## Zr3SSe2Te3 (space group P3m1)
r²SCAN+rVV10 results
mean density of states in a window of roughly ±0.2 eV centred on EF: 0.182 states/eV per atom

## WAs (space group P4/nmm, #129)
rVV10 results
mean density of states in a window of roughly ±0.2 eV centred on EF: 0.548 states/eV per atom
average band velocity magnitude at EF: 5.770 10⁵ m/s